{"formula": "Cd2HgS2Te", "sg": "#156", "xc": "DFT (PBEsol)", "arithmetic mean of the Voigt and Reuss shear moduli [GPa]": 14.92, "VRH-averaged elastic modulus E [GPa]": 40.82, "elastic tensor component C11 [GPa]": 76.27, "elastic tensor component C12 [GPa]": 40.93, "elastic tensor component C13 [GPa]": 36.39, "elastic tensor component C33 [GPa]": 84.77}
{"formula": "Ag2In2S3Se", "sg": "#5", "xc": "PET-MAD-S 1.6 (machine-learned potential)", "arithmetic mean of the Voigt and Reuss shear moduli [GPa]": 9.98, "VRH-averaged elastic modulus E [GPa]": 28.08, "ν_VRH": 0.407, "vL (polycrystal) [km s⁻¹]": 3.538, "transverse sound velocity vt of the polycrystalline aggregate [km s⁻¹]": 1.401, "Debye temperature ΘD from the average sound velocity [K]": 160.9}
{"formula": "barium strontium copper oxide (BaSrCu4O6)", "sg": "#12", "xc": "hybrid DFT (HSE06)", "arithmetic mean of the Voigt and Reuss shear moduli [GPa]": 45.92, "VRH-averaged elastic modulus E [GPa]": 119.0, "ΔE_mix vs. Cmmm SrCu2O3 and Cmmm BaCu2O3 [meV atom⁻¹]": 9.405, "ν_VRH": 0.296, "vL (polycrystal) [km s⁻¹]": 5.313, "transverse sound velocity vt of the polycrystalline aggregate [km s⁻¹]": 2.860}
{"formula": "strontium nickel silicide (SrNi2Si2)", "sg": "#139", "xc": "PET-OMat-S (machine-learned potential)", "arithmetic mean of the Voigt and Reuss shear moduli [GPa]": 49.25, "VRH-averaged elastic modulus E [GPa]": 123.2, "elastic tensor component C11 [GPa]": 165.6, "elastic tensor component C12 [GPa]": 40.62, "elastic tensor component C13 [GPa]": 57.37, "elastic tensor component C33 [GPa]": 107.2}
{"formula": "Ni9CuAg2", "sg": "C2/m", "xc": "MACE-MPA-0 (machine-learned potential)", "arithmetic mean of the Voigt and Reuss shear moduli [GPa]": 70.50, "VRH-averaged elastic modulus E [GPa]": 186.5, "highest Γ-point phonon frequency of the simulation cell [cm⁻¹]": 268.0, "ΔE_mix vs. R-3m Ni3Cu and R-3m Ni3Ag [meV atom⁻¹]": 6.220, "ν_VRH": 0.323, "vL (polycrystal) [km s⁻¹]": 5.424}
{"formula": "Al5NP4", "sg": "#82", "xc": "GFN1-xTB (tight binding)", "arithmetic mean of the Voigt and Reuss shear moduli [GPa]": 37.65, "VRH-averaged elastic modulus E [GPa]": 96.36, "elastic tensor component C11 [GPa]": 115.8, "elastic tensor component C12 [GPa]": 47.16, "elastic tensor component C13 [GPa]": 56.27, "elastic tensor component C33 [GPa]": 105.3}
{"formula": "intermetallic K2MgCdBi2", "sg": "#115", "xc": "DFT (PBEsol)", "arithmetic mean of the Voigt and Reuss shear moduli [GPa]": 12.21, "VRH-averaged elastic modulus E [GPa]": 30.78, "elastic tensor component C11 [GPa]": 48.42, "elastic tensor component C12 [GPa]": 9.51, "elastic tensor component C13 [GPa]": 12.24, "elastic tensor component C33 [GPa]": 31.11}
{"formula": "Ti4C3Si", "sg": "Pmm2", "xc": "SevenNet-l3i5 (machine-learned potential)", "remark": "doubtful: it relaxed to a cell whose proportions differ from the given one's by over 8%", "arithmetic mean of the Voigt and Reuss shear moduli [GPa]": 52.96, "VRH-averaged elastic modulus E [GPa]": 141.6, "ν_VRH": 0.337, "vL (polycrystal) [km s⁻¹]": 7.013, "transverse sound velocity vt of the polycrystalline aggregate [km s⁻¹]": 3.478, "Debye temperature ΘD from the average sound velocity [K]": 506.0}
{"formula": "intermetallic MgYPdRh", "sg": "#216", "xc": "PET-OMAD-S (machine-learned potential)", "arithmetic mean of the Voigt and Reuss shear moduli [GPa]": 19.00, "VRH-averaged elastic modulus E [GPa]": 53.79, "elastic tensor component C11 [GPa]": 112.3, "elastic tensor component C12 [GPa]": 102.9, "elastic tensor component C44 [GPa]": 43.38, "ν_VRH": 0.415}
{"formula": "SrRhGeSi2", "sg": "#107", "xc": "PET-OMat-S (machine-learned potential)", "arithmetic mean of the Voigt and Reuss shear moduli [GPa]": 30.90, "VRH-averaged elastic modulus E [GPa]": 82.91, "elastic tensor component C11 [GPa]": 102.1, "elastic tensor component C12 [GPa]": 80.75, "elastic tensor component C13 [GPa]": 69.71, "elastic tensor component C33 [GPa]": 146.3}
{"formula": "lutetium aluminum tantalum oxide (LuAlTa2O8)", "sg": "#44", "xc": "DFT (PBEsol)", "arithmetic mean of the Voigt and Reuss shear moduli [GPa]": 95.13, "VRH-averaged elastic modulus E [GPa]": 247.8, "ν_VRH": 0.303, "vL (polycrystal) [km s⁻¹]": 6.355, "transverse sound velocity vt of the polycrystalline aggregate [km s⁻¹]": 3.380}
{"formula": "lutetium zirconium oxide (Lu2ZrO5)", "sg": "#15", "xc": "DFT (PBEsol)", "arithmetic mean of the Voigt and Reuss shear moduli [GPa]": 64.50, "VRH-averaged elastic modulus E [GPa]": 171.0, "ν_VRH": 0.326, "vL (polycrystal) [km s⁻¹]": 5.585, "transverse sound velocity vt of the polycrystalline aggregate [km s⁻¹]": 2.840}
{"formula": "hafnium silver sulfide (HfAg3S4)", "sg": "#215", "xc": "PET-OMat-S (machine-learned potential)", "arithmetic mean of the Voigt and Reuss shear moduli [GPa]": 17.82, "VRH-averaged elastic modulus E [GPa]": 42.19, "elastic tensor component C11 [GPa]": 49.21, "elastic tensor component C12 [GPa]": 8.73, "elastic tensor component C44 [GPa]": 16.37, "ν_VRH": 0.184}
{"formula": "LaPdGeN", "sg": "#129", "xc": "MACE-MPA-0 (machine-learned potential)", "arithmetic mean of the Voigt and Reuss shear moduli [GPa]": 45.86, "VRH-averaged elastic modulus E [GPa]": 119.1, "elastic tensor component C11 [GPa]": 124.8, "elastic tensor component C12 [GPa]": 68.76, "elastic tensor component C13 [GPa]": 79.71, "elastic tensor component C33 [GPa]": 212.7}
{"formula": "Pt3Cd", "sg": "P4/mmm", "xc": "SevenNet-l3i5 (machine-learned potential)", "arithmetic mean of the Voigt and Reuss shear moduli [GPa]": 41.67, "VRH-averaged elastic modulus E [GPa]": 116.7, "elastic tensor component C11 [GPa]": 263.4, "elastic tensor component C12 [GPa]": 148.5, "elastic tensor component C13 [GPa]": 175.1, "elastic tensor component C33 [GPa]": 230.8}
{"formula": "Ga5NAs4", "sg": "#44", "xc": "PET-OMat-S (machine-learned potential)", "arithmetic mean of the Voigt and Reuss shear moduli [GPa]": 42.00, "VRH-averaged elastic modulus E [GPa]": 104.5, "ν_VRH": 0.244, "empirical-model Hv [GPa]": 6.343, "vL (polycrystal) [km s⁻¹]": 4.853, "transverse sound velocity vt of the polycrystalline aggregate [km s⁻¹]": 2.824}
{"formula": "Na4Ca4AsP3", "sg": "P-43m", "xc": "DFT (PBEsol)", "arithmetic mean of the Voigt and Reuss shear moduli [GPa]": 24.11, "VRH-averaged elastic modulus E [GPa]": 59.85, "highest Γ-point phonon frequency of the simulation cell [cm⁻¹]": 252.4, "ΔE_mix vs. F-43m NaCaP and F-43m NaCaAs [meV atom⁻¹]": 1.495, "ν_VRH": 0.241, "vL (polycrystal) [km s⁻¹]": 5.585}
{"formula": "vanadium gallium oxide (V3GaO6)", "sg": "#146", "xc": "MACE-MPA-0 (machine-learned potential)", "arithmetic mean of the Voigt and Reuss shear moduli [GPa]": 61.15, "VRH-averaged elastic modulus E [GPa]": 166.0, "elastic tensor component C11 [GPa]": 308.9, "elastic tensor component C12 [GPa]": 185.9, "elastic tensor component C13 [GPa]": 138.2, "elastic tensor component C33 [GPa]": 234.2}
{"formula": "In6AsSb5", "sg": "#156", "xc": "DFT (PBEsol)", "arithmetic mean of the Voigt and Reuss shear moduli [GPa]": 20.56, "VRH-averaged elastic modulus E [GPa]": 53.37, "elastic tensor component C11 [GPa]": 75.33, "elastic tensor component C12 [GPa]": 30.88, "elastic tensor component C13 [GPa]": 25.94, "elastic tensor component C33 [GPa]": 80.41}
{"formula": "CaCoS2O8", "sg": "#12", "xc": "PET-OMat-S (machine-learned potential)", "arithmetic mean of the Voigt and Reuss shear moduli [GPa]": 33.55, "VRH-averaged elastic modulus E [GPa]": 84.63, "ν_VRH": 0.261, "vL (polycrystal) [km s⁻¹]": 5.767, "transverse sound velocity vt of the polycrystalline aggregate [km s⁻¹]": 3.279, "Debye temperature ΘD from the average sound velocity [K]": 462.6}
{"formula": "K2MgGeTe4", "sg": "#121", "xc": "PET-OMAD-S (machine-learned potential)", "arithmetic mean of the Voigt and Reuss shear moduli [GPa]": 10.80, "VRH-averaged elastic modulus E [GPa]": 27.25, "elastic tensor component C11 [GPa]": 31.74, "elastic tensor component C12 [GPa]": 11.33, "elastic tensor component C13 [GPa]": 9.86, "elastic tensor component C33 [GPa]": 48.07}
{"formula": "Cs3KAuI2Cl", "sg": "#6", "xc": "DFT (PBEsol)", "arithmetic mean of the Voigt and Reuss shear moduli [GPa]": 5.14, "VRH-averaged elastic modulus E [GPa]": 13.35, "ν_VRH": 0.300, "vL (polycrystal) [km s⁻¹]": 2.082, "transverse sound velocity vt of the polycrystalline aggregate [km s⁻¹]": 1.113}
{"formula": "cesium indium sulfide (CsInS2)", "sg": "#119", "xc": "MACE-MPA-0 (machine-learned potential)", "arithmetic mean of the Voigt and Reuss shear moduli [GPa]": 14.66, "VRH-averaged elastic modulus E [GPa]": 37.17, "elastic tensor component C11 [GPa]": 63.56, "elastic tensor component C12 [GPa]": 3.69, "elastic tensor component C13 [GPa]": 14.51, "elastic tensor component C33 [GPa]": 47.57}
{"formula": "SrCoGa", "sg": "P4/nmm", "xc": "MACE-MPA-0 (machine-learned potential)", "arithmetic mean of the Voigt and Reuss shear moduli [GPa]": 16.55, "VRH-averaged elastic modulus E [GPa]": 38.86, "elastic tensor component C11 [GPa]": 77.76, "elastic tensor component C12 [GPa]": 10.96, "elastic tensor component C13 [GPa]": 11.75, "elastic tensor component C33 [GPa]": 13.45}